1. YCo [Cmcm]: WC density of states within about 0.2 eV of the Fermi energy 1.015 states/eV per atom, average band velocity magnitude at EF 1.599 10⁵ m/s
2. SrCa2Sn4 [Immm]: AM05 density of states within about 0.2 eV of the Fermi energy 0.461 states/eV per atom
3. Ba2CuCd4Al3 [P-4m2]: LAK density of states within about 0.2 eV of the Fermi energy 0.409 states/eV per atom
4. CaLaZn [I4mm], -1.6% uniaxial strain along [100]: TM density of states within about 0.2 eV of the Fermi energy 0.915 states/eV per atom, average band velocity magnitude at EF 2.652 10⁵ m/s